orthorhombic SrSnO₃ (No. 62), +1% axial strain in the [010] direction
functional: DFT (PBE)
lattice constant a: 5.799 Å
lattice constant b: 8.262 Å
lattice constant c: 5.759 Å
density: 6.122 g/cm³
mean distance to the nearest neighbour: 2.181 Å
shortest distance from Sr to its first shell of neighbours: 2.522 Å
experimental value: SrSnO3 (perovskite, Pnma): a = 4.033 Å (on the paper's own axes); unstrained SrSnO3 (perovskite, Pnma): density = 6.434 g/cm³ (from unit-cell volume)

TiNbVN₃ (No. 44), under biaxial strain of +4.5% in the (100) plane
functional: DFT-LDA
lattice constant a: 2.867 Å
lattice constant b: 4.401 Å
lattice constant c: 9.360 Å
density: 6.572 g/cm³
mean distance to the nearest neighbour: 2.084 Å
shortest distance from Ti to its first shell of neighbours: 2.044 Å

RuCo3Si8 (C2/m), at 3 GPa
functional: DFT (PBEsol)
lattice constant a: 12.54 Å
lattice constant b: 3.756 Å
lattice constant c: 6.613 Å
density: 5.413 g/cm³
mean distance to the nearest neighbour: 2.292 Å
shortest distance from Co to its first shell of neighbours: 2.268 Å

TaW₃Mo₃ (No. 8), under biaxial strain of +1% in the (001) plane
functional: DFT (PBE)
lattice constant a: 18.53 Å
lattice constant b: 4.545 Å
lattice constant c: 2.742 Å
density: 14.75 g/cm³
mean distance to the nearest neighbour: 2.740 Å
shortest distance from Mo to its first shell of neighbours: 2.736 Å